Cr5S8(20-1) surface (C2/m) / r2SCAN / surface energy per unit area 0.64 J/m²
CuAu-ordered AlAs2Ga(001) surface (P-4m2) / r²SCAN+rVV10 / surface energy per unit area 1.09 J/m²
FeB-type MnB (Pnma), (211) surface / r2SCAN / surface energy per unit area 2.68 J/m²
ScGa(BO3)2 (R-3), (10-14) surface / r2SCAN / surface energy per unit area 0.91 J/m²
Pd5CdP (P4/mmm), (113) surface / r2SCAN / surface energy per unit area 1.44 J/m²
NiRhSn4(112) surface (P4/mmm), spin-paired calculation / r2SCAN / surface energy per unit area 0.85 J/m²
LiNb2O5 (P1), (110) surface / r2SCAN (remark: may be polar) / surface energy per unit area 0.92 J/m²
IrMn8(301) surface (I4/mmm) / r2SCAN / surface energy per unit area 1.63 J/m²
4H-SiC (P63mc), (10-12) surface / r2SCAN (remark: may be polar) / surface energy per unit area 3.65 J/m²; vs lab value: SiC (hexagonal, P63mc): mean surface energy = 3 J/m²
AlInSe4Zn(102) surface (I-4) / r²SCAN+rVV10 / surface energy per unit area 0.69 J/m²
C40 Si2Ta(21-31) surface (P6_422) / r²SCAN+rVV10 / surface energy per unit area 2.55 J/m²
AlSiSr(11-22) surface (P-6m2) / r2SCAN / surface energy per unit area 0.84 J/m²
BaO3Ra2(10-12) surface (P-3m1) / r2SCAN / surface energy per unit area 0.36 J/m²
HfSb (P213), (210) surface / r2SCAN / surface energy per unit area 1.27 J/m²
Cu2Sb2Y(151) surface (Cmcm) / r²SCAN+rVV10 / surface energy per unit area 0.98 J/m²
Mg2N3P(110) surface (Cmc2_1) / r²SCAN+rVV10 / surface energy per unit area 2.06 J/m²
TaGe (P213), (100) surface / PBEsol / surface energy per unit area 2.14 J/m²
In2O6SnZn(0001) surface (R3) / r2SCAN (remark: may be polar) / surface energy per unit area 1.18 J/m²
Hg2Mo2O7(100) surface (P-1) / r2SCAN / surface energy per unit area 0.30 J/m²
Ir2Nb(116) surface (I4_1/amd) / r2SCAN / surface energy per unit area 2.52 J/m²
FeZrSbO6 (P312), (10-11) surface / r2SCAN (remark: may be polar) / surface energy per unit area 1.26 J/m²
GeLi2Te4Tl2(110) surface (Ibam) / r²SCAN+rVV10 / surface energy per unit area 0.28 J/m²
AgInTe3Zn(010) surface (Cm) / r²SCAN+rVV10 / surface energy per unit area 0.39 J/m²
CaGeMgO4 olivine(211) surface / r2SCAN (remark: may be polar) / surface energy per unit area 1.43 J/m²
CdTi2O5 (Cmcm), (110) surface / r2SCAN / surface energy per unit area 0.84 J/m²
Ta3P (P42/n), (120) surface / r2SCAN / surface energy per unit area 2.61 J/m²
Cs2F12Ga3Li(01-12) surface (R-3m) / r2SCAN / surface energy per unit area 0.46 J/m²
BRh6Sn4(10-10) surface (P6_3/mmc) / r2SCAN / surface energy per unit area 1.39 J/m²
NOTi6(10-12) surface (P-31c) / r2SCAN / surface energy per unit area 2.37 J/m²
Mo3Nb4W2(01-11) surface (P-3m1) / r2SCAN / surface energy per unit area 3.07 J/m²
BiSc3Te2(010) surface (Immm) / r²SCAN+rVV10 / surface energy per unit area 0.55 J/m²
Cu2Te4Tl2Zr(010) surface (C222) / r2SCAN / surface energy per unit area 0.16 J/m²